DFT results

Q: What does r2SCAN+rVV10 give for the Fm-3m magnesium selenide (100)/Pm-3m strontium titanate (100) interface, coincidence cell 2?
A: The work of separation is 0.680 J m-2, the minimum distance across the interface d_min is 2.11 Å and the interface dipole Δ is 0.657 eV.

Task: estimate the r2SCAN+rVV10 result for the F-43m zinc selenide (110)/I-42d copper indium sulfide (110) interface.
Answer: work of separation 1.19 J m-2, minimum distance across the interface d_min 2.30 Å and interface dipole Δ -0.0412 eV